{"compound": "La5CS4", "system": "(110)-oriented film, parent-cubic {210} orientation, thickness of about 13 Å, with replacement of the outermost lanthanum by yttrium", "method": "DFT-r2SCAN", "work function [eV]": 2.54}
{"compound": "ZnCd2Mg2S5", "space_group": "Cm, No. 8", "system": "(010) face, t_film = 4.0 Å", "method": "DFT-HSE06", "calculated band gap [eV]": 3.83}
{"compound": "MgCs2Br4", "space_group": "I4/mmm, No. 139", "system": "(100) face, t_film = 5.4 Å", "method": "r2SCAN+SOC", "ionization energy [eV]": 5.81}
{"compound": "In2NP", "space_group": "Cm, No. 8", "system": "neutral In vacancy (site 5 of 6), 36-atom supercell, referenced to the pure elements", "method": "mBEEF", "remark": "doubtful: it includes the strain energy of another functional's geometry", "formation energy [eV]": 4.64}
{"compound": "Ca4O3F2", "space_group": "C2/m, No. 12", "system": "(001) face, t_film = 14.3 Å", "method": "DFT-PBEsol", "ionization energy [eV]": 5.20}
{"compound": "Zn5Hf4Sc", "space_group": "P4/mmm, No. 123", "system": "(110) face, t_film = 9.2 Å", "method": "r2SCAN+SOC", "calculated band gap [eV]": 0.00}
{"compound": "Sn8Cu7Au", "space_group": "P2/m, No. 10", "system": "In-for-Sn substitution (site 3 of 3), 1 of 16 replaced", "method": "PBEsol+D3(BJ)", "density of states within about 0.4 eV of the Fermi level [states/eV per atom]": 0.330}
{"compound": "Al4Pt3IrSr2", "space_group": "C222, No. 21", "system": "Fe-for-Pt substitution (4-fold site), 1 of 9 replaced", "method": "DFT-HSE06", "density of states within about 0.4 eV of the Fermi level [states/eV per atom]": 0.358, "spin polarisation near the Fermi level [%]": 1.52, "net spin moment of the cell [μB]": 2.254, "largest spin moment on one atom [μB]": 2.740}